- CsBS2 [P-6m2]: r²SCAN calculated E_g 2.59 eV
- Be9Te6Se2Br2 [Cmm2]: HSE06 calculated E_g 2.89 eV